{"formula": "short-circuited Pt/o-Hf₀.₅Zr₀.₅O₂/Pt heterostructure (polar Pca2_1 phase, all layers (111)-oriented)", "case": "6 cation planes thick, ordered alloy, fcc Pt strained to fit the film, abrupt single-domain model, polarization counted from cubic fluorite, with Si in place of all the outermost cations at its top interface, polarized toward the top interface", "xc": "RPBE on r²SCAN+rVV10 geometries", "remark": "not checked against measurements; an electrode reconstructed; rough, as the potential in the film isn't linear", "out-of-plane electric field in the film (negative when opposite to the polarization) [MV/cm]": -2.5}
{"formula": "gaseous Sn(O2CH)", "case": "name: (formato)tin", "xc": "binary-encounter-Bethe (BEB) theory on Hartree-Fock orbitals with an ωB97M-V threshold", "remark": "this method missed its lab check", "maximum total electron-impact ionization cross section [Å²]": 8.40}
{"formula": "oxygen adatom on the (110) face of RuAl with both aluminum and ruthenium in the terminating layer", "xc": "optB88-vdW//rev-vdW-DF2", "remark": "the same calculation in rev-vdW-DF2 missed its lab check", "formation energy relative to H₂O(g) and H₂(g) [eV]": -0.87}
{"formula": "hexacoordinate site on the (100) face of ScF₃", "case": "reaction Sc(OCH3)2* + F* + Si(CH3)3(OCH3)(g) → Sc(OCH3)3* + SiF(CH3)3(g) at a top Sc atom (originally bonded to 6 F), 1.62 nm² surface cell", "xc": "ωB97M-V//r²SCAN+rVV10", "remark": "not checked against measurements", "energy change on ligand uptake [eV]": 0.01}
{"formula": "GaN (gallium nitride)", "case": "pair made of interstitial N and Sc at the Ga position, charge +1, spin 1, about Cs symmetry, nucleus: Ga with 4 N at 1.95 to 1.96 Å, 3.62 Å from the atom with the most spin", "xc": "hybrid DFT (HSE06)", "⁶⁹Ga quadrupole coupling constant [MHz]": 1.66, "electric field gradient asymmetry parameter": 0.42, "spin-up minus spin-down electron count in the atom's Voronoi cell [electrons]": 0.000, "atomic s spin population ρs (PAW sphere) [electrons]": -0.001, "local p-channel spin population (PAW-sphere projection) [electrons]": -0.001}
{"formula": "a single H adatom on bare wurtzite ZnO(10-10)", "xc": "transition-state theory on PBEsol with r²SCAN+rVV10's prefactor", "remark": "the same calculation in r2SCAN+rVV10 missed its lab check on barriers", "single-path hopping rate in the most favourable direction at 25 °C [s⁻¹]": 0.00061, "single-path hopping rate in the most favourable direction at 100 °C [s⁻¹]": 1.2, "single-path hopping rate in the most favourable direction at 250 °C [s⁻¹]": 6400, "single-path hopping rate in the most favourable direction at 400 °C [s⁻¹]": 770000}
{"formula": "amorphous Ga-Zn oxide (Ga:Zn = 2:1)", "case": "Ga atom (neighbours O at 1.83, 1.90, 2.00 and 2.00 Å; nearest metal Ga at 2.83 Å; 2.13 Å from the defect) at an O vacancy (charge +1; the missing O was bonded to 3 Ga; nearest metals Ga at 1.6 Å, Ga at 2.1 Å, Ga at 2.2 Å, Ga at 3.1 Å and Zn at 3.3 Å)", "xc": "LAK on r²SCAN geometries", "remark": "not checked against measurements; a learned potential made the glass; the isotropic part lacks core polarization; this form is never the stable one in HSE06", "a_iso for ⁶⁹Ga [MHz]": 234, "smallest-magnitude principal value of the ⁶⁹Ga hyperfine tensor [MHz]": 203, "intermediate-magnitude principal value of the ⁶⁹Ga hyperfine tensor [MHz]": 204, "principal ⁶⁹Ga hyperfine coupling constant of largest magnitude [MHz]": 296}
{"formula": "AlH(CH₃)₂ on Al/Rh-terminated RhAl(110) with 3.0 preadsorbed PF₃ per nm²", "case": "surface cell area 1.01 nm²", "xc": "rev-vdW-DF2", "remark": "this method missed its lab check on clean surfaces", "Ead (negative = bound) [eV]": -2.18}
{"formula": "bare m-HfO₂(1̄11)", "case": "reaction SiH3* → SiH2* + H* (further dissociation; following SiH3(NiPr2) → SiH3* + NiPr2*; the grafted Si is bonded to one O of the surface), 1.31 nm² supercell", "xc": "transition-state theory on r²SCAN+rVV10", "remark": "not checked against measurements", "lg(k/s⁻¹) for passage through the transition state at 100 °C": 1.6, "lg(k/s⁻¹) for passage through the transition state at 200 °C": 3.7, "lg(k/s⁻¹) for passage through the transition state at 300 °C": 5.1, "lg(k/s⁻¹) for passage through the transition state at 400 °C": 6.1}
{"formula": "the gas-phase dissociative ionization e⁻ + MoCpF2 → MoCpF⁺ + F + 2 e⁻", "xc": "CCSD(T)//ωB97X-D3(BJ)", "remark": "not checked against measurements; a ground state's spin is unsure", "thermochemical onset at 0 K [eV]": 11.44}
{"formula": "amorphous gallium-zinc oxide (5:1 Ga:Zn)", "case": "Ga atom (bonded to 5 O at 1.87 to 1.95 Å), non-defective cell, melt-quench realization 7", "xc": "LAK on r²SCAN geometries", "remark": "such values missed their lab check; a learned potential made the glass", "C_Q(⁷¹Ga) [MHz]": 24.3}
{"formula": "CdTe (F-43m) with P on 6.25% of the Te sites (9.0×10²⁰ cm⁻³)", "case": "periodic array of neutral dopants, at the undoped r2SCAN+rVV10 lattice, no spin-orbit coupling", "xc": "TASK on r²SCAN geometries", "remark": "not checked against measurements", "shift of the valence band maximum on doping, referenced to the host atomic cores [eV]": 0.086, "VBM spectral weight [%]": 96, "percentage contribution of phosphorus to the valence band maximum (VBM) [%]": 6.8, "EC(doped) − EC(undoped) with the host cores aligned [eV]": 0.041, "band-unfolding weight of the CBM state [%]": 99, "proportion of the CBM wavefunction residing on P [%]": 3.1}
{"formula": "single nitrogen vacancy near the interface of fully strained Al₀.₂₅Ga₀.₇₅N on (0001)-oriented GaN", "case": "6.2 Å into the GaN from interface 2, the N face, (000-1), of GaN against Al0.25Ga0.75N, total charge +2, reaction: H in the N vacancy → the vacancy + H on a nearby anion", "xc": "r²SCAN + harmonic transition-state theory", "remark": "one path at one site in one model; the products have a lower arrangement; only H's modes are counted; no tunnelling; not checked against measurements", "kH/kD for the reverse reaction at 125 °C": 4.0, "kH/kD for the reverse reaction at 400 °C": 2.4}
{"formula": "rutile SnO₂", "case": "pair made of Sb at the Sn position and Ga at the Sn position, energetically preferred configuration in each charge state", "xc": "hybrid DFT (HSE06)", "remark": "not checked against measurements", "relaxation volume ΔV_rel of the 0 charge state [Å³]": -7.3, "biaxial strain coefficient of the formation energy, (001) plane, tensile strain positive, charge state q = 0 [meV/%]": 85, "dE_f/dε (uniaxial stress ∥ [100], tensile ε > 0, q = 0) [meV/%]": 18}
{"formula": "amorphous multicomponent oxide with In, Ga and Zn cations in a mole ratio of 3:2:1", "case": "O atom (bonded to 2 In, 1 Ga and 1 Zn; 2.84 Å from the defect) at interstitial H (charge +1; as a hydroxyl; nearest metals Ga at 2.4 Å, In at 2.6 Å, Ga at 2.7 Å, Ga at 3.1 Å and Ga at 3.2 Å)", "xc": "DFT (r2SCAN)", "remark": "such values missed their lab check; a learned potential made the glass; includes a lasting rearrangement of the glass", "C_Q(¹⁷O) [MHz]": -2.49, "quadrupolar asymmetry parameter ηQ": 0.89}
{"formula": "amorphous Al₂O₃ with 7.2 OH groups/nm²", "case": "C atom (in C11H24N3Zr; bonded to H, 2 C and Zr; one of 5 alike) of reacted ZrCp(NMe2)3 (turned into C11H24N3Zr (with H from the slab, on O)), adsorbed at an areal density of 0.45/nm²", "xc": "r²SCAN ΔSCF on r²SCAN+rVV10 geometries", "remark": "not checked against measurements; one small patch, and a learned potential made the glass; the surface is metastable, as it has a lower form; other products may be lower", "C 1s binding energy shift with respect to C bonded to H, 2 C and Zr in the free CpZr(NMe2)3 molecule [eV]": 0.53, "initial-state part of the C 1s shift (relative to C bonded to H, 2 C and Zr in gaseous ZrCp(NMe2)3) [eV]": 1.06, "final-state (screening) part of the C 1s shift (relative to C bonded to H, 2 C and Zr in gaseous ZrCp(NMe2)3) [eV]": -0.53}